Relaxed structures from a DFT study of a neutral Se atom on P's site in H-covered InP(001)-2×2

They can include metastable forms and reference structures, such as a clean host or a free molecule. Learned potentials proposed many of the starting structures, and made any amorphous part.

A slab (H16In56P63Se), relaxed in r2SCAN+rVV10 with the first 28 atoms held:
136
Lattice="11.7716 0 0 0 11.7716 0 0 0 35" pbc="T T F"
H 0.703 0.703 6
H 6.588 0.703 6
H 2.24 2.24 6
H 8.126 2.24 6
H 5.183 5.183 6
H 11.069 5.183 6
H 0.703 6.588 6
H 6.588 6.588 6
H 2.24 8.126 6
H 8.126 8.126 6
H 5.183 11.069 6
H 11.069 11.069 6
P 1.472 1.472 6.929
P 7.357 1.472 6.929
P 4.414 4.414 6.929
P 10.3 4.414 6.929
P 1.472 7.357 6.929
P 7.357 7.357 6.929
P 4.414 10.3 6.929
P 10.3 10.3 6.929
In 2.943 0 8.4
In 8.829 0 8.4
In 0 2.943 8.4
In 5.886 2.943 8.4
In 2.943 5.886 8.4
In 8.829 5.886 8.4
In 0 8.829 8.4
In 5.886 8.829 8.4
P 4.408 1.506 9.873
P 10.289 1.511 9.872
P 1.506 4.408 9.872
P 7.397 4.403 9.873
P 4.404 7.397 9.872
P 10.294 7.392 9.873
P 1.511 10.29 9.873
P 7.392 10.294 9.873
In 0.031 0.032 11.306
In 5.919 0.033 11.32
In 0.032 5.917 11.32
In 5.918 5.918 11.304
In 3.008 3.009 11.374
In 8.896 3.009 11.388
In 3.01 8.895 11.386
In 8.896 8.896 11.374
P 1.506 1.509 12.788
P 7.395 1.508 12.807
P 4.475 4.475 12.829
P 1.509 7.395 12.805
P 7.394 7.394 12.785
P 4.475 10.361 12.849
P 10.36 10.363 12.832
P 10.362 4.474 12.851
In 2.971 0.061 14.289
In 8.875 0.051 14.295
In 0.06 2.971 14.295
In 5.935 2.988 14.289
In 2.985 5.932 14.288
In 8.858 5.948 14.289
In 0.051 8.875 14.289
In 5.951 8.861 14.288
P 4.443 1.535 15.759
P 10.359 1.505 15.772
P 1.537 4.443 15.766
P 7.392 4.473 15.763
P 4.473 7.392 15.759
P 10.33 7.422 15.759
P 7.422 10.328 15.766
P 1.502 10.363 15.766
In 5.933 0.05 17.189
In 8.876 2.995 17.207
In 0.038 5.927 17.189
In 2.993 8.879 17.19
In 0.044 0.045 17.287
In 2.987 2.981 17.278
In 5.929 5.931 17.263
In 8.891 8.885 17.277
P 7.402 1.516 18.659
P 10.349 4.464 18.666
P 1.504 7.421 18.651
P 4.445 10.361 18.659
P 1.515 1.52 18.776
P 4.476 4.448 18.762
P 7.418 7.389 18.754
P 10.346 10.351 18.782
In 2.873 5.884 20.113
In 5.986 8.989 20.113
In 3.029 0.03 20.21
In 8.845 0.101 20.203
In 5.964 2.932 20.202
In 11.768 3.018 20.203
In 8.931 5.905 20.202
In 0.067 8.833 20.209
P 7.49 4.376 21.647
P 4.529 1.452 21.696
P 10.268 1.598 21.694
P 1.425 4.534 21.684
P 10.414 7.337 21.696
Se 4.375 7.49 21.689
P 1.58 10.286 21.66
P 7.332 10.441 21.684
In 0.043 0.05 22.975
In 2.97 2.993 22.966
In 8.874 8.897 22.966
In 6.024 5.841 23.059
In 5.935 0.056 23.362
In 8.865 3.001 23.357
In 0.037 5.93 23.362
In 2.862 9.004 23.472
P 1.507 1.528 24.379
P 4.419 4.478 24.381
P 7.388 7.447 24.38
P 10.338 10.359 24.38
P 7.388 1.539 24.915
P 10.327 4.478 24.916
P 1.478 7.403 24.946
P 4.462 10.387 24.946
In 9.11 0 26.11
In 2.905 0.33 26.141
In 0.094 2.756 26.11
In 5.662 3.07 26.116
In 3.222 5.89 26.138
In 8.795 6.204 26.116
In 5.975 8.643 26.137
In 11.536 8.961 26.142
P 2.245 3.733 27.275
P 6.64 5.226 27.268
P 8.132 9.62 27.275
P 0.744 11.122 27.283
P 10.95 0.915 27.636
P 5.078 6.788 27.65
P 3.816 2.18 27.651
P 9.685 8.049 27.651
H 1.902 4.077 28.605
H 6.984 4.881 28.597
H 7.788 9.963 28.605
H 1.077 10.79 28.619

A slab (H16In56P63Se), relaxed in r2SCAN+rVV10 with the first 28 atoms held:
136
Lattice="11.7716 0 0 0 11.7716 0 0 0 35" pbc="T T F"
H 0.703 0.703 6
H 6.588 0.703 6
H 2.24 2.24 6
H 8.126 2.24 6
H 5.183 5.183 6
H 11.069 5.183 6
H 0.703 6.588 6
H 6.588 6.588 6
H 2.24 8.126 6
H 8.126 8.126 6
H 5.183 11.069 6
H 11.069 11.069 6
P 1.472 1.472 6.929
P 7.357 1.472 6.929
P 4.414 4.414 6.929
P 10.3 4.414 6.929
P 1.472 7.357 6.929
P 7.357 7.357 6.929
P 4.414 10.3 6.929
P 10.3 10.3 6.929
In 2.943 0 8.4
In 8.829 0 8.4
In 0 2.943 8.4
In 5.886 2.943 8.4
In 2.943 5.886 8.4
In 8.829 5.886 8.4
In 0 8.829 8.4
In 5.886 8.829 8.4
P 4.409 1.506 9.872
P 10.291 1.51 9.873
P 1.507 4.408 9.872
P 7.397 4.403 9.872
P 4.404 7.396 9.872
P 10.295 7.392 9.873
P 1.511 10.289 9.873
P 7.394 10.293 9.873
In 0.032 0.029 11.309
In 5.921 0.034 11.319
In 0.035 5.919 11.319
In 5.922 5.92 11.304
In 3.007 3.006 11.373
In 8.894 3.007 11.387
In 3.008 8.893 11.387
In 8.898 8.896 11.377
P 1.509 1.506 12.791
P 7.398 1.505 12.811
P 4.476 4.474 12.826
P 10.363 4.474 12.844
P 1.508 7.395 12.811
P 7.396 7.394 12.791
P 4.477 10.361 12.844
P 10.363 10.36 12.838
In 8.876 0.048 14.302
In 2.973 0.052 14.289
In 0.052 2.968 14.289
In 5.933 2.988 14.284
In 2.992 5.932 14.285
In 8.873 5.951 14.288
In 0.049 8.873 14.303
In 5.954 8.87 14.288
P 4.456 1.523 15.762
P 10.363 1.502 15.778
P 1.526 4.453 15.759
P 7.405 4.462 15.759
P 4.464 7.404 15.762
P 10.326 7.424 15.778
P 7.426 10.325 15.774
P 1.504 10.362 15.774
In 5.931 0.03 17.211
In 2.902 2.903 17.223
In 8.89 2.995 17.219
In 0.036 5.929 17.21
In 6.024 6.021 17.215
In 2.993 8.89 17.218
In 0.04 0.036 17.301
In 8.884 8.886 17.308
P 7.418 1.503 18.658
P 10.352 4.462 18.678
P 1.505 7.416 18.66
P 4.465 10.346 18.679
P 1.507 1.503 18.811
Se 4.464 4.463 18.803
P 7.418 7.415 18.811
P 10.351 10.346 18.797
In 8.853 0.083 20.225
In 11.761 3.021 20.226
In 8.938 5.898 20.224
In 0.074 8.838 20.23
In 5.892 8.923 20.227
In 3.037 11.768 20.225
In 6.07 2.84 20.322
In 2.856 6.081 20.32
P 4.522 1.424 21.728
P 10.268 1.594 21.711
P 7.497 4.401 21.7
P 1.428 4.522 21.7
P 10.427 7.328 21.713
P 4.402 7.498 21.727
P 1.595 10.268 21.687
P 7.332 10.427 21.686
In 0.056 0.039 22.981
In 2.985 3.001 22.998
In 5.939 5.922 22.997
In 8.869 8.884 22.981
In 5.951 0.02 23.392
In 8.874 3.002 23.391
In 0.051 5.92 23.391
In 2.974 8.902 23.392
P 1.518 1.517 24.383
P 4.464 4.46 24.389
P 7.407 7.405 24.383
P 10.349 10.346 24.378
P 7.406 1.517 24.931
P 10.348 4.46 24.944
P 1.52 7.404 24.932
P 4.463 10.346 24.945
In 2.923 0.303 26.128
In 0.118 2.734 26.13
In 5.684 3.054 26.129
In 3.244 5.866 26.128
In 8.807 6.187 26.128
In 6.003 8.618 26.129
In 11.564 8.944 26.121
In 9.133 11.749 26.121
P 2.274 3.708 27.283
P 6.652 5.213 27.283
P 8.16 9.594 27.28
P 0.766 11.099 27.28
P 10.975 0.888 27.647
P 3.836 2.147 27.649
P 5.09 6.774 27.649
P 9.722 8.033 27.646
H 1.939 4.046 28.616
H 6.988 4.874 28.616
H 7.826 9.932 28.614
H 1.102 10.76 28.613

A slab (H16In56P63Se), relaxed in r2SCAN+rVV10 with the first 28 atoms held:
136
Lattice="11.7716 0 0 0 11.7716 0 0 0 35" pbc="T T F"
H 0.703 0.703 6
H 6.588 0.703 6
H 2.24 2.24 6
H 8.126 2.24 6
H 5.183 5.183 6
H 11.069 5.183 6
H 0.703 6.588 6
H 6.588 6.588 6
H 2.24 8.126 6
H 8.126 8.126 6
H 5.183 11.069 6
H 11.069 11.069 6
P 1.472 1.472 6.929
P 7.357 1.472 6.929
P 4.414 4.414 6.929
P 10.3 4.414 6.929
P 1.472 7.357 6.929
P 7.357 7.357 6.929
P 4.414 10.3 6.929
P 10.3 10.3 6.929
In 2.943 0 8.4
In 8.829 0 8.4
In 0 2.943 8.4
In 5.886 2.943 8.4
In 2.943 5.886 8.4
In 8.829 5.886 8.4
In 0 8.829 8.4
In 5.886 8.829 8.4
P 4.408 1.507 9.872
P 10.289 1.511 9.872
P 1.505 4.41 9.873
P 7.396 4.404 9.872
P 4.402 7.398 9.873
P 10.295 7.392 9.873
P 1.511 10.289 9.873
P 7.392 10.294 9.872
In 0.031 0.03 11.305
In 5.915 0.029 11.317
In 0.034 5.92 11.323
In 5.916 5.918 11.305
In 3.009 3.011 11.373
In 8.898 3.013 11.385
In 3.007 8.894 11.391
In 8.897 8.897 11.373
P 1.507 1.509 12.785
P 7.394 1.509 12.799
P 4.472 4.479 12.834
P 1.508 7.396 12.813
P 7.393 7.395 12.785
P 10.363 10.36 12.835
P 10.361 4.477 12.853
P 4.474 10.362 12.853
In 2.964 0.06 14.29
In 8.87 0.053 14.281
In 0.071 2.979 14.29
In 5.936 2.986 14.28
In 2.987 5.938 14.301
In 8.863 5.96 14.29
In 0.049 8.873 14.302
In 5.942 8.851 14.29
P 10.373 1.488 15.764
P 4.429 1.555 15.763
P 1.537 4.443 15.774
P 7.374 4.487 15.76
P 4.475 7.391 15.777
P 10.328 7.423 15.777
P 7.44 10.316 15.76
P 1.506 10.361 15.774
In 8.973 3.089 17.122
In 5.837 11.721 17.113
In 0.055 5.938 17.209
In 2.984 8.872 17.217
In 0.059 0.043 17.303
In 2.978 2.993 17.311
In 5.933 5.943 17.304
In 8.878 8.869 17.31
Se 7.402 1.519 18.668
P 10.362 4.476 18.696
P 1.516 7.405 18.676
P 4.451 10.337 18.695
P 1.517 1.518 18.791
P 4.453 4.473 18.782
P 7.403 7.405 18.791
P 10.358 10.34 18.784
In 3.019 0.016 20.225
In 0.019 3.026 20.229
In 8.919 5.917 20.225
In 2.948 5.987 20.229
In 0.088 8.825 20.234
In 5.888 8.895 20.228
In 8.932 0.005 20.328
In 5.875 3.038 20.331
P 4.528 1.421 21.724
P 10.284 1.616 21.725
P 7.502 4.396 21.697
P 1.447 4.539 21.687
P 10.426 7.328 21.712
P 4.385 7.479 21.711
P 1.596 10.271 21.686
P 7.31 10.413 21.697
In 0.066 0.038 22.993
In 2.975 2.998 22.993
In 5.943 5.934 22.992
In 8.87 8.876 22.991
In 5.951 0.032 23.405
In 8.862 3.003 23.404
In 0.063 5.918 23.38
In 2.978 8.889 23.38
P 1.518 1.521 24.393
P 4.467 4.458 24.38
P 7.404 7.407 24.392
P 10.347 10.35 24.38
P 7.406 1.519 24.946
P 10.352 4.465 24.939
P 1.52 7.404 24.929
P 4.458 10.344 24.939
In 2.924 0.301 26.133
In 0.114 2.739 26.136
In 5.678 3.061 26.133
In 3.246 5.864 26.12
In 8.81 6.188 26.132
In 5.999 8.624 26.135
In 11.567 8.943 26.121
In 9.134 11.748 26.131
P 2.273 3.711 27.283
P 6.652 5.217 27.284
P 8.16 9.594 27.284
P 0.766 11.098 27.282
P 5.086 6.775 27.649
P 9.724 8.034 27.648
P 10.977 0.888 27.653
P 3.833 2.148 27.651
H 1.94 4.055 28.615
H 6.986 4.879 28.618
H 7.829 9.932 28.618
H 1.101 10.757 28.615

A slab (H16In56P63Se), relaxed in r2SCAN+rVV10 with the first 28 atoms held:
136
Lattice="11.7716 0 0 0 11.7716 0 0 0 35" pbc="T T F"
H 0.703 0.703 6
H 6.588 0.703 6
H 2.24 2.24 6
H 8.126 2.24 6
H 5.183 5.183 6
H 11.069 5.183 6
H 0.703 6.588 6
H 6.588 6.588 6
H 2.24 8.126 6
H 8.126 8.126 6
H 5.183 11.069 6
H 11.069 11.069 6
P 1.472 1.472 6.929
P 7.357 1.472 6.929
P 4.414 4.414 6.929
P 10.3 4.414 6.929
P 1.472 7.357 6.929
P 7.357 7.357 6.929
P 4.414 10.3 6.929
P 10.3 10.3 6.929
In 2.943 0 8.4
In 8.829 0 8.4
In 0 2.943 8.4
In 5.886 2.943 8.4
In 2.943 5.886 8.4
In 8.829 5.886 8.4
In 0 8.829 8.4
In 5.886 8.829 8.4
P 4.408 1.507 9.876
P 10.29 1.51 9.874
P 1.507 4.409 9.87
P 7.396 4.405 9.872
P 4.399 7.401 9.875
P 10.294 7.392 9.876
P 1.51 10.291 9.876
P 7.392 10.293 9.869
In 0.032 0.033 11.314
In 5.913 0.021 11.318
In 0.044 5.924 11.319
In 5.916 5.919 11.299
In 3.001 3.008 11.375
In 8.894 3.012 11.381
In 3.007 8.898 11.397
In 8.898 8.906 11.373
P 1.508 1.51 12.799
P 7.408 1.494 12.801
P 4.463 4.492 12.833
P 10.374 4.464 12.847
P 1.507 7.398 12.818
P 7.378 7.41 12.786
P 10.362 10.361 12.843
P 4.471 10.365 12.862
In 5.844 2.892 14.224
In 8.954 6.045 14.224
In 8.872 0.039 14.314
In 2.965 0.059 14.315
In 0.073 2.975 14.315
In 2.974 5.938 14.318
In 0.056 8.882 14.315
In 5.947 8.875 14.317
P 4.422 1.533 15.808
P 10.37 1.495 15.776
P 1.533 4.447 15.788
Se 7.386 4.482 15.787
P 4.462 7.405 15.779
P 10.334 7.446 15.809
P 7.419 10.334 15.788
P 1.498 10.369 15.79
In 5.923 0.036 17.229
In 0.054 5.94 17.229
In 2.979 8.894 17.238
In 0.051 0.041 17.331
In 8.966 2.906 17.333
In 2.971 3.002 17.331
In 8.871 8.903 17.332
In 5.834 6.031 17.425
P 7.377 1.514 18.699
P 10.353 4.49 18.705
P 1.513 7.413 18.687
P 4.455 10.354 18.694
P 1.508 1.527 18.813
P 4.438 4.455 18.834
P 7.414 7.431 18.829
P 10.342 10.36 18.819
In 3.027 0.021 20.24
In 0.078 8.837 20.24
In 8.833 0.097 20.253
In 0.002 3.032 20.253
In 5.964 2.954 20.261
In 8.912 5.906 20.261
In 2.933 5.993 20.257
In 5.877 8.932 20.258
P 4.527 1.449 21.723
P 10.259 1.609 21.721
P 7.471 4.397 21.705
P 1.428 4.551 21.707
P 10.419 7.341 21.723
P 4.373 7.495 21.723
P 1.586 10.282 21.692
P 7.317 10.44 21.707
In 0.046 0.05 22.986
In 2.973 3.009 22.991
In 5.927 5.94 22.994
In 8.859 8.895 22.991
In 5.935 0.048 23.395
In 8.854 3.013 23.392
In 0.048 5.933 23.395
In 2.963 8.904 23.386
P 1.507 1.53 24.384
P 4.451 4.472 24.387
P 7.394 7.417 24.386
P 10.338 10.36 24.385
P 7.393 1.534 24.942
P 10.333 4.475 24.942
P 1.507 7.42 24.94
P 4.446 10.36 24.94
In 2.908 0.316 26.129
In 0.104 2.747 26.124
In 5.667 3.074 26.132
In 3.233 5.878 26.125
In 8.794 6.202 26.131
In 5.989 8.634 26.124
In 11.552 8.959 26.129
In 9.12 11.763 26.124
P 2.258 3.723 27.283
P 6.636 5.232 27.286
P 8.145 9.609 27.282
P 0.751 11.116 27.286
P 10.962 0.906 27.65
P 5.074 6.793 27.65
P 3.819 2.162 27.651
P 9.706 8.048 27.651
H 1.922 4.059 28.616
H 6.968 4.898 28.622
H 7.81 9.944 28.616
H 1.085 10.783 28.621

A slab (H16In56P63Se), relaxed in r2SCAN+rVV10 with the first 28 atoms held:
136
Lattice="11.7716 0 0 0 11.7716 0 0 0 35" pbc="T T F"
H 0.703 0.703 6
H 6.588 0.703 6
H 2.24 2.24 6
H 8.126 2.24 6
H 5.183 5.183 6
H 11.069 5.183 6
H 0.703 6.588 6
H 6.588 6.588 6
H 2.24 8.126 6
H 8.126 8.126 6
H 5.183 11.069 6
H 11.069 11.069 6
P 1.472 1.472 6.929
P 7.357 1.472 6.929
P 4.414 4.414 6.929
P 10.3 4.414 6.929
P 1.472 7.357 6.929
P 7.357 7.357 6.929
P 4.414 10.3 6.929
P 10.3 10.3 6.929
In 2.943 0 8.4
In 8.829 0 8.4
In 0 2.943 8.4
In 5.886 2.943 8.4
In 2.943 5.886 8.4
In 8.829 5.886 8.4
In 0 8.829 8.4
In 5.886 8.829 8.4
P 4.409 1.506 9.87
P 10.291 1.51 9.877
P 1.508 4.408 9.876
P 7.402 4.399 9.875
P 4.405 7.396 9.873
P 10.294 7.391 9.869
P 1.511 10.29 9.874
P 7.392 10.293 9.876
In 0.034 0.031 11.315
In 5.924 0.044 11.319
In 0.021 5.912 11.317
In 5.92 5.916 11.299
In 3.009 3.001 11.375
In 8.899 3.007 11.397
In 3.012 8.894 11.382
In 8.907 8.899 11.373
P 1.51 1.508 12.799
P 7.398 1.507 12.818
P 4.492 4.463 12.833
P 1.494 7.408 12.801
P 7.411 7.377 12.786
P 4.465 10.374 12.848
P 10.362 10.362 12.844
P 10.365 4.471 12.862
In 2.894 5.847 14.224
In 6.044 8.951 14.224
In 2.977 0.075 14.315
In 8.883 0.058 14.315
In 0.058 2.964 14.315
In 5.937 2.973 14.318
In 8.876 5.947 14.317
In 0.039 8.871 14.315
P 4.448 1.533 15.792
P 10.369 1.498 15.793
P 1.534 4.422 15.805
P 7.405 4.462 15.776
Se 4.479 7.389 15.789
P 10.334 7.419 15.792
P 7.447 10.334 15.805
P 1.495 10.371 15.774
In 5.942 0.051 17.229
In 8.891 2.982 17.239
In 0.04 5.921 17.229
In 0.044 0.049 17.33
In 3.001 2.974 17.332
In 8.9 8.874 17.332
In 2.902 8.97 17.334
In 6.034 5.833 17.424
P 7.412 1.514 18.687
P 10.354 4.456 18.694
P 1.513 7.378 18.7
P 4.49 10.354 18.706
P 1.527 1.509 18.813
P 4.455 4.439 18.833
P 7.431 7.414 18.829
P 10.361 10.342 18.819
In 8.849 0.09 20.24
In 0.01 3.017 20.24
In 3.044 0.014 20.254
In 5.982 2.923 20.256
In 8.944 5.889 20.258
In 2.965 5.976 20.261
In 0.085 8.821 20.253
In 5.896 8.901 20.262
P 4.552 1.429 21.733
P 10.282 1.587 21.718
P 7.494 4.374 21.696
P 1.451 4.526 21.697
P 10.441 7.317 21.734
P 4.397 7.471 21.731
P 1.609 10.259 21.695
P 7.343 10.418 21.697
In 0.067 0.029 22.986
In 2.993 2.99 22.992
In 5.957 5.91 22.994
In 8.879 8.876 22.992
In 5.962 0.02 23.394
In 8.876 2.992 23.386
In 0.077 5.906 23.394
In 2.985 8.883 23.392
P 1.529 1.508 24.384
P 4.474 4.452 24.388
P 7.416 7.395 24.387
P 10.362 10.339 24.385
P 7.421 1.508 24.939
P 10.36 4.448 24.939
P 1.535 7.393 24.942
P 4.475 10.334 24.942
In 2.934 0.292 26.124
In 0.128 2.722 26.128
In 5.693 3.047 26.125
In 3.261 5.854 26.132
In 8.822 6.177 26.124
In 6.014 8.608 26.131
In 11.577 8.934 26.124
In 9.147 11.74 26.128
P 2.286 3.696 27.284
P 6.669 5.201 27.284
P 8.173 9.582 27.283
P 0.781 11.088 27.284
P 3.848 2.134 27.647
P 9.734 8.02 27.647
P 10.992 0.877 27.652
P 5.107 6.761 27.654
H 1.952 4.029 28.618
H 7.006 4.862 28.617
H 7.84 9.916 28.618
H 1.118 10.75 28.617
